DFT results

1. Sn2SSe [Pmn21], +0.5% [001] uniaxial strain: vdW-DF-C09 mh* (harmonic average over directions) 0.261 mₑ
2. GeSc2Te4 [R3m]: r2SCAN+rVV10 DOS within ~0.2 eV of EF 0.189 states/eV per atom
3. BaZrPt4 [F-43m]: PBEsol formation energy -0.54 eV per atom
4. Ag2PtSn [F-43m]: MACE-MPA-0 (machine-learned potential) wavenumber of the lowest-lying optical phonon at the Brillouin zone centre (negative if imaginary) 79.41 1/cm
5. ZrSiC2 [P63mc]: PBE density 4.407 g/cm3, nearest-neighbor distance averaged over all atoms 1.963 Å, lattice parameter a 3.377 Å, unit cell dimension c 10.93 Å, mean bond length between the Zr site and its 4 nearest neighbours 2.151 Å
6. zinc-blende CdSe [F-43m]: r²SCAN compression modulus 52 GPa [experimental value: CdSe (P63mc): bulk modulus 53 GPa]
7. MoSiC2 [P63mc]: r2SCAN+D3(BJ) DOS within ~0.2 eV of EF 0.304 states/eV per atom
8. w-BN [P63mc], -1.5% [0001] uniaxial strain: PBEsol mh* (harmonic average over directions) 0.704 mₑ
9. zinc-blende AlP [F-43m], +2.25% biaxial strain in the (001) plane: RPBE mean atomic volume 21.7 Å^3/atom
10. HfMoCN [P3m1]: MACE-MPA-0 (machine-learned potential) (remark: without LO-TO splitting) highest phonon wavenumber at q = 0 (without LO–TO splitting) 534 1/cm
11. AgAl [R-3m], started as CuPt type: LAK (remark: doubtful: it includes the strain energy of another functional's geometry) formation energy 0.10 eV per atom
12. ZrTi3Si4 [Pmm2], at a pressure of 5 GPa: PBE DOS within ~0.2 eV of EF 0.556 states/eV per atom
13. In3GaS4 [I422], at a pressure of 0.5 GPa: PBEsol (remark: doubtful: the gap is so narrow that the bands may be crossed or inverted) calculated minimum vertical band gap 0.102 eV
14. Eu2HgAl [Fm-3m]: r²SCAN magnetic moment 3.49 μB per atom
15. WC-type NbN [P-6m2]: PBEsol DOS within ~0.2 eV of EF 0.118 states/eV per atom, E − E_rocksalt -164.3 meV per atom
16. TiSiO4 [C2], +3% uniaxial strain along [001]: rigid-ion Morse (force field) mean atomic volume 18.9 Å^3/atom